Calculated properties

r²SCAN predicts that a Zn atom (with a share of the trapped electrons; neighbours O at 1.91, 1.94 and 1.94 Å; nearest metal Zn at 2.42 Å; 3.64 Å from the defect) at interstitial H (charge -1; as a hydroxyl; nearest metals In at 2.7 Å, In at 2.8 Å, Ga at 3.2 Å, In at 3.5 Å and Zn at 3.5 Å) in amorphous phase of InGaZnO4 (270 K/ps quench) (remark: such values missed their lab check; a learned potential made the glass; it may ionize in a larger cell; metals trap two of the electrons, and in HSE06 such forms are almost never as stable as charge +1; the sign means little, as η is near 1) has a quadrupole coupling C_Q of ⁶⁷Zn of 10.4 MHz and a field-gradient asymmetry η of 0.83.